First-principles data

| compound | space group | case | method | remark | result |
|---|---|---|---|---|---|
| tetragonal Pt2PdFe | P4/mmm, tetragonal | -1.5% uniaxial strain along [110] | LAK | doubtful | mean Fermi velocity 4.317 10⁵ m/s; spin polarisation near the Fermi level -53.24 % |
| trigonal Si3C | P-3m1, trigonal | +3% uniaxial strain along [11-20], other dimensions held | CHGNet 0.3.0 (machine-learned potential) | doubtful: it relaxed to a cell whose proportions differ from the given one's by over 8%; without LO-TO splitting | highest zone-center phonon 645 cm⁻¹ |